First-principles data

Compound	Symmetry	Method	Result	experimental value
BaBiO₂(NO₃)	Cm	r²SCAN	n for E ∥ (θ = 1° from z, φ = 180° from x) 1.797; refractive index for light polarized along the b axis 1.812; index of refraction for a-polarized light 1.907	-
W2MoSe2S4	P3m1	r2SCAN and r2SCAN+rVV10	n_o 3.716; n_c 2.259	-
CaAlSiN₃ (calcium aluminum silicon nitride)	P2₁	r²SCAN	n for E ∥ (θ = 89° from z, φ = 0° from x) 2.076; refractive index for light polarized along the b axis 2.093; n for E ∥ (θ = 1° from z, φ = 180° from x) 2.121	-
melilite-type Sr₂ZnGe₂OS₆	-	r²SCAN	n_o 2.096; n_c 2.164	-
Y2Mo3O12	P-421m	r²SCAN	n_o 1.780; n_c 1.827	refractive index 2.013 (tetragonal, at 667 nm, along c), refractive index 2.043 (tetragonal, at 533 nm, along c)
santite (KB₅O₆(OH)₄·2H₂O)	-	r2SCAN and r2SCAN+rVV10	index of refraction for a-polarized light 1.503; refractive index for light polarized along the b axis 1.453; n_c 1.442	refractive index 1.436 (santite, at 589 nm, single value given for orthorhombic crystal)
AgCd₂AlTe₄	I-42m	r2SCAN and r2SCAN+rVV10	n_o 2.749; n_c 2.735	-
ZnBe₃O₄	I-42m	r²SCAN	n_o 1.805; n_c 1.801	-